Simulation summary

crystal & case & functional & maximum eigenvalue of the atom's 3×3 on-site Hessian block (all other atoms frozen) [eV/Å²] & middle eigenvalue of the on-site force-constant matrix with all other atoms held fixed [eV/Å²] & on-site force constant along the softest direction (all other atoms fixed) [eV/Å²] \\
\hline
C-type O$_3$Y$_2$ & N–Si complex (N$_\text{O}$–Si$_\text{Y}$), charge +1, C1 symmetry, atom: the defect's N, with 1 Si, 3 Y and 8 O as neighbours & r2SCAN & 20.3 & 5.85 & 4.81 \\